1. MgScPt (P-62m), (10-10) surface, 6.1 Å film: HSE06 (remark: doubtful: it includes the strain energy of another functional's geometry) surface energy 1.33 J/m2
2. InVO4-V, (001)-oriented surface, 7.4 Å slab: HSE06 calculated direct gap E_g,dir 3.287 eV
3. Al2 Ge1 Mg1 O6 (C2/c, No. 15), (001)-oriented surface, 10.0 Å slab: r2SCAN calculated direct gap E_g,dir 3.314 eV
4. Au3 Ge2 (P-1, No. 2), (100)-oriented surface, 19.5 Å slab: HSE06 electronic DOS in a window of about ±0.2 eV centered on the Fermi energy 0.292 states/eV per atom
5. Au1 Mg3 Pd2 Sc3 (P-62m, No. 189): r2SCAN electronic DOS in a window of about ±0.2 eV centered on the Fermi energy 0.826 states/eV per atom
6. As1 K2 Mg2 Sb1 (P4mm, No. 99): PBEsol C44 12.75 GPa, VRH Poisson's ratio 0.230, polycrystalline longitudinal sound velocity 3.966 km/s, transverse elastic wave velocity in the polycrystal 2.348 km/s, Debye characteristic temperature from elastic data 252.7 K
7. LaSc2NO2 (P-3m1), (11-20) surface, 6.4 Å film: SevenNet-l3i5 (machine-learned potential) surface energy 1.04 J/m2
8. N1 Ta1 V2 (C2/m, No. 12), (010)-oriented surface, 8.7 Å slab: PET-OMat-S (machine-learned potential) surface energy 2.15 J/m2